DFT results

D019 MoIr$_{3}$, Ca atom occupying an Ir lattice site, 1 in 18
functional: r²SCAN
density of electronic states g(E) within roughly 0.4 eV on either side of the Fermi level: 0.663 states/eV per atom

Pd$_{3}$AgCu$_{2}$ in P4/mmm, tetragonal, neutral Cu on the Pd site (8-fold site), 24-atom cell
functional: rev-vdW-DF2
density of electronic states g(E) within roughly 0.4 eV on either side of the Fermi level: 0.759 states/eV per atom

Ga$_{4}$NAs$_{3}$ in Amm2, orthorhombic, neutral Ga self-interstitial, 32-atom cell
functional: HSE12s
density of electronic states g(E) within roughly 0.4 eV on either side of the Fermi level: 0.076 states/eV per atom

YbZn$_{11}$ in I4$_{1}$/amd, tetragonal, In atom occupying a Zn lattice site (site 1 of 3), 1 in 22
functional: GGA-PBEsol
density of electronic states g(E) within roughly 0.4 eV on either side of the Fermi level: 0.824 states/eV per atom

PdNi$_{7}$Ge$_{2}$Si$_{6}$ in Pm, monoclinic, neutral Ni vacancy defect (next to 2 Ni, 2 Pd and 6 Si), 32-atom cell
functional: r²SCAN
density of electronic states g(E) within roughly 0.4 eV on either side of the Fermi level: 0.293 states/eV per atom

TiAl3-type Pd$_{3}$In in I4/mmm, tetragonal, Ca atom occupying a Pd lattice site (site 2 of 2), 1 in 24
functional: LDA
density of electronic states g(E) within roughly 0.4 eV on either side of the Fermi level: 0.459 states/eV per atom

SnSb3 in Pmm2, As substituting for Sb (next to 2 Sb and 4 Sn), 1 in 24
functional: SCAN+rVV10
remark: doubtful: the cells may differ in a second way, such as a distortion that only some of them made, so their differences needn't come from the stated change
density of electronic states g(E) within roughly 0.4 eV on either side of the Fermi level: 0.456 states/eV per atom

La$_{2}$Cu$_{3}$Si in P6$_{3}$/mmc, hexagonal, neutral Si vacancy defect, 36-atom cell
functional: r2SCAN+SOC
density of electronic states g(E) within roughly 0.4 eV on either side of the Fermi level: 0.449 states/eV per atom

Mo3VS4Te4 in Imm2, neutral S vacancy (next to 2 Mo and 1 V), 24-atom cell
functional: r2SCAN+rVV10
density of electronic states g(E) within roughly 0.4 eV on either side of the Fermi level: 0.234 states/eV per atom

NbS in P-6m2, hexagonal, Se atom occupying a S lattice site, 3.7% Se
functional: GFN1-xTB (tight binding)
density of electronic states g(E) within roughly 0.4 eV on either side of the Fermi level: 1.660 states/eV per atom

Ru$_{2}$IrCo in P-6m2, hexagonal
functional: mTASK
density of electronic states g(E) within roughly 0.4 eV on either side of the Fermi level: 0.931 states/eV per atom
near-E$_{F}$ spin polarization: 1.13 %
highest spin moment of any atom: 1.981 Bohr magnetons

Zr$_{2}$CuGe$_{4}$ in Cmcm, orthorhombic
functional: v2-sregTM
density of electronic states g(E) within roughly 0.4 eV on either side of the Fermi level: 0.296 states/eV per atom

Ruddlesden–Popper Sr$_{3}$V$_{2}$O$_{7}$, As atom occupying an O lattice site (site 2 of 3), 1 in 28
functional: r²SCAN
remark: doubtful: the cells may be in different spin or electronic states, so their differences needn't come from the stated change
density of electronic states g(E) within roughly 0.4 eV on either side of the Fermi level: 0.214 states/eV per atom

CaTi$_{2}$O$_{4}$ in Cmcm, orthorhombic, Y atom occupying a Ca lattice site, 1 in 6
functional: HSE
density of electronic states g(E) within roughly 0.4 eV on either side of the Fermi level: 0.115 states/eV per atom

HfZrO in P2$_{1}$/c, monoclinic, Nb atom occupying a Zr lattice site, 1 in 8
functional: HSE
density of electronic states g(E) within roughly 0.4 eV on either side of the Fermi level: 0.253 states/eV per atom

B2 TiRu in Pm-3m, Pb substituting for Ru, 25% Pb
functional: r²SCAN
density of electronic states g(E) within roughly 0.4 eV on either side of the Fermi level: 0.826 states/eV per atom